Compound; Space group; Functional; Free-carrier plasma frequency [eV]; Fermi velocity v_F (rms) [×10⁵ m/s]; Interconnect figure of merit ρλ [×10⁻¹⁶ Ω m²]; Lowest plasma frequency ω_p [eV]; Plasma frequency along the direction where it is highest [eV]; Resistivity scaling figure of merit ρλ for the best axis [×10⁻¹⁶ Ω m²]
La4RuGa3; No. 25; DFT (r2SCAN); 2.45; 2.94; 26.5; 2.05; 2.70; 22.1